Within r2SCAN, CrTcO4 (I41md) is found to have a heat of formation of -1.98 eV/atom.
Within r2SCAN, Li3O (P4/nmm) is found to have a heat of formation of -1.47 eV/atom.
CaYFe3NiSi4 (Pmm2) (no spin) was studied in r2SCAN, where its heat of formation equals -0.48 eV/atom.
Within r2SCAN, Co2CuGe3 (P21/c) is found to have a heat of formation of -0.01 eV/atom.
Within r2SCAN, KNa2LiGe2Si2 (Pnma) is found to have a heat of formation of -0.20 eV/atom.
Within r2SCAN, C15 ScFe2 is found to have a heat of formation of -0.16 eV/atom.
ZnZrTe3 (P21/m) was studied in r2SCAN+rVV10, where its heat of formation equals -0.82 eV/atom.
Within r2SCAN+U, Sr3MnO5 (P21/m) is found to have a heat of formation of -2.74 eV/atom.
Within r2SCAN, CaCuZnMnSe4 (Pc) is found to have a heat of formation of -0.93 eV/atom.
Co2Zn2Al (I4/mmm) was studied in r2SCAN+rVV10, where its heat of formation equals -0.18 eV/atom.
Within r2SCAN, Mn3C (Pnma) is found to have a heat of formation of 0.02 eV/atom. When Mn3C (Pnma) is measured, the formation enthalpy is -15.1 kJ/mol (298 K).
Within r2SCAN+rVV10, zinc blende GaBi (F-43m) is found to have a heat of formation of 0.01 eV/atom.
Within r2SCAN+rVV10, MgZn2Be2Te5 (P21) is found to have a heat of formation of -0.58 eV/atom.
TiCr2In (P4mm) was studied in r2SCAN, where its heat of formation equals -0.05 eV/atom.
Within r2SCAN, Ti4RuGe (P21/m) is found to have a heat of formation of -0.57 eV/atom.
Ba2Ir2S5 (P3) was studied in r2SCAN, where its heat of formation equals -1.23 eV/atom.